Simulation summary

vdW-DF2 gives Na5HClF3 in No. 8 (remark: doubtful: it includes the strain energy of another functional's geometry) a mixing enthalpy with respect to C2/m Na5HF4 and C2/m Na5HCl4 of 41.42 meV atom⁻¹.